First-principles data

| Compound | Case | Functional | Remark | Height above the sheet's mid-plane [Å] |
|---|---|---|---|---|
| single Ru atom on Se-deficient freestanding monolayer 1T-HfSe2, one Se atom removed from the top surface | at its adsorption site for approach from above | r²SCAN+rVV10 | this method missed its lab check | 1.75 |